| Crystal | Method | Interface energy [J/m²] |
|---|---|---|
| Ga2AsSb (110) contacted by V2AlC | r2SCAN | 0.81 |
| 3C-SiC (100) contacted by Sc3RuC4 | r2SCAN | 1.52 |
| Si (110) contacted by GdSi2, with segregated S | r2SCAN | 0.10 |
| BAs (001) contacted by ZrB12 | r2SCAN | 1.84 |
| β-Ga2O3 (001) contacted by MgAu | r2SCAN | -1.67 |
| 6H-SiC (0001) contacted by Hf2Ga | r2SCAN | 0.97 |
| GaN (0001) contacted by Nb3Pb | r2SCAN | 0.22 |
| ReO3 on SiGe(110) | r2SCAN | -2.73 |
| MgAu on SiGe(110) | r2SCAN | 0.83 |
| Bi on c-BN(001) | r2SCAN | 5.19 |
| ZnO (000-1) contacted by NbNi3 | r2SCAN | 1.62 |
| GaN (000-1) contacted by RhTe | r2SCAN | 1.42 |
| Si (110) contacted by TaPt3 | r2SCAN | 0.26 |
| Ni3Ge on β-Ga2O3(100) | r2SCAN | 2.05 |
| Ti3Rh5 on Si(001) | r2SCAN | 0.08 |
| 3C-SiC (100) contacted by CuAl | r2SCAN | 2.20 |